Crystal & Space group & System & Method & Remark & Principal ²⁷Al hyperfine coupling of smallest magnitude [MHz] & Intermediate-magnitude principal component of A(²⁷Al) [MHz] & Largest-magnitude principal value of the ²⁷Al hyperfine tensor [MHz] \\
\hline
wurtzite AlN & P6₃mc & Al on the N site (AlN), charge 0, spin 1, about C3v symmetry, nucleus: Al with 4 N at 1.87 to 1.90 Å, 4.88 Å from the atom with the most spin, mean of 6 alike & HSE06 hybrid DFT & the isotropic part lacks core polarization & 6.06 & 6.18 & 8.51 \\
α-Al₂O₃ & R3̄c & Si atom occupying an Al lattice site (SiAl), charge 0, spin 1/2, about C3 symmetry, nucleus: Al with 6 O at 1.85 to 1.97 Å, 3.14 Å from the atom with the most spin, mean of 3 alike & HSE06 hybrid DFT & this charge is never the stable one; the isotropic part lacks core polarization & 6.24 & 6.73 & 8.21 \\